Simulation summary

When a single ruthenium impurity atom in In₃Ir₂NiY₃ [P6̄2m] is calculated with r²SCAN (remark: it replaces Ir; with a chemical potential of -1.14 eV for the replaced atom), the impurity solution energy relative to its pure element is 0.08 eV. We ran r2SCAN+rVV10 on a single antimony impurity atom in Cu₂GeTe₃ [Imm2] (remark: it replaces Te; with a chemical potential of -0.14 eV for the replaced atom) and found that its impurity solution energy relative to its pure element is 0.11 eV. We ran r²SCAN on a single gallium impurity atom in A15 W (remark: it replaces W) and found that its impurity solution energy relative to its pure element is 0.51 eV, its ΔV on adding the solute is -2.8 Å³ per solute atom and its E_bind of the solute with its most strongly bound neighboring vacancy is 0.34 eV. When a dilute Al solute in AlB2-type MnB2 [P6/mmm] is calculated with r²SCAN (remark: it replaces Mn; with a chemical potential of -0.86 eV for the replaced atom), the impurity solution energy relative to its pure element is 0.68 eV.